Simulation summary

Compound & Symmetry & Theory & Remark & Electron mobility averaged over all directions at 300 K [cm² V⁻¹ s⁻¹] & in-plane (basal) electron mobility at 300 K [cm² V⁻¹ s⁻¹] & μ_n (∥ c, T = 300 K) [cm² V⁻¹ s⁻¹] & Directionally averaged hole mobility at 300 K [cm² V⁻¹ s⁻¹] & Hole mobility in the ab plane at 300 K [cm² V⁻¹ s⁻¹] & μ_h,c (300 K) [cm² V⁻¹ s⁻¹] \\
\hline
ScInN2 & R-3m & PBEsol on HSE06 bands + SOC & doubtful & 110.1 & 107.8 & 114.6 & 166.9 & 213.8 & 72.96 \\